Calculated properties

monoclinic hafnium dioxide, complex formed by a substitutional lutetium impurity at the hafnium site and a substitutional titanium impurity at the hafnium site (Lu_Hf–Ti_Hf), charge +1, spin 1, about C1 symmetry, nucleus: Hf with 7 O at 2.03 to 2.21 Å, 4.46 Å from the atom with the most spin | PBEsol on HSE06 geometries | spin density integrated over the atom's Voronoi cell -0.011 electrons
monoclinic zirconium oxide, substitutional nickel impurity at the zirconium site (Ni_Zr), charge -1, spin 1/2, about C1 symmetry, nucleus: Ni with 6 O at 1.86 to 2.19 Å, part of the defect and with the most spin | PBEsol on HSE06 geometries | spin density integrated over the atom's Voronoi cell 0.770 electrons
gallium(III) arsenide, interstitial titanium (Tiᵢ), charge +2, spin 1, about C3v symmetry, nucleus: Ga with 4 As at 2.44 to 2.46 Å, 6.21 Å from the atom with the most spin, mean of 3 alike | DD-PBE0 on HSE06 geometries | spin density integrated over the atom's Voronoi cell 0.001 electrons
4H-silicon carbide, complex formed by a substitutional sulfur impurity at the carbon site and a substitutional vanadium impurity at the silicon site, 4H polytype, charge 0, spin 3/2, on the quasi-cubic site of C and the quasi-cubic site of Si, about Cs symmetry, nucleus: Si with 4 C at 1.81 to 1.91 Å, 3.2 Å from the atom with the most spin, mean of 2 alike | r2SCAN on HSE06 geometries | spin density integrated over the atom's Voronoi cell 0.028 electrons
silicon, complex formed by substitutional gold and substitutional bismuth (Au_Si–Bi_Si), charge +1, spin 3/2, about C3v symmetry, nucleus: Si with 4 Si at 2.35 to 2.36 Å, 5.69 Å from the atom with the most spin, mean of 3 alike | r2SCAN on HSE06 geometries (remark: the ground state is unsure) | spin density integrated over the atom's Voronoi cell 0.040 electrons
HfZrO4 [Pc], La on Zr's site next to Y on Hf's site, polar orthorhombic phase, Hf and Zr in alternate (001) planes, charge -1, spin 1/2, about C1 symmetry, nucleus: Hf with 7 O at 2.02 to 2.27 Å, 4.01 Å from the atom with the most spin | r2SCAN on HSE06 geometries (remark: this charge is never the stable one) | spin density integrated over the atom's Voronoi cell 0.006 electrons
aluminum nitride, complex formed by a substitutional yttrium impurity at the aluminum site and a substitutional zirconium impurity at the aluminum site (Y_Al–Zr_Al), charge 0, spin 1/2, about Cs symmetry, nucleus: Zr with 5 N at 2.05 to 2.72 Å, part of the defect and with the most spin | DD-PBE0 on HSE06 geometries | spin density integrated over the atom's Voronoi cell 0.526 electrons